Computed values

[GFN1-xTB (tight binding)] PbGeSi6 (Amm2) (remark: without LO-TO splitting): highest optical phonon frequency at Γ = 451 1/cm
[r2SCAN+rVV10] Au1 Br4 Tl1 (C2/m, No. 12), -0.75% biaxial strain in the (010) plane: maximum first-shell bond length around gold = 2.451 Å, ε⊥ (normal to the (010) plane) = 0.447 %
[HSE] Ba1 H6 Pd1 (R-3m, No. 166): softest optical mode frequency at q = 0 (negative if unstable) = 76.52 1/cm
[r2SCAN+D3(BJ)] Ga3 Ge2 O14 Sb1 Sr3 (P321, No. 150): static εr = 13.2
[PET-OMat-S (machine-learned potential)] Be2CuInTe4 (I-42m): Voigt–Reuss–Hill shear modulus = 27.91 GPa, Young's modulus E in the Hill approximation = 70.43 GPa, elastic stiffness constant C11 = 73.30 GPa, elastic stiffness constant C12 = 35.95 GPa, elastic stiffness constant C13 = 36.90 GPa, elastic stiffness constant C33 = 77.91 GPa
[GGA-PBEsol] TiMnAu4 (Cmmm) (remark: doubtful: it relaxed to a cell whose proportions differ from the given one's by over 8%): net magnetization = 0.74 μB per atom
[DFT-LDA] In1 Ir2 Sc1 (Fm-3m, No. 225): density of states N(E) averaged over approximately EF ± 0.2 eV = 0.181 states/eV per atom, average band velocity magnitude at EF = 4.399 10⁵ m/s, elastic stiffness constant C44 = 120.9 GPa, isotropic Poisson ratio (VRH) = 0.347, longitudinal wave speed cL in a polycrystal = 4.649 km/s, shear sound speed (polycrystalline) = 2.247 km/s
[PET-MAD-S 1.6 (machine-learned potential)] Cd1 S1 Se1 Zn1 (P3m1, No. 156): formation enthalpy = -0.85 eV per atom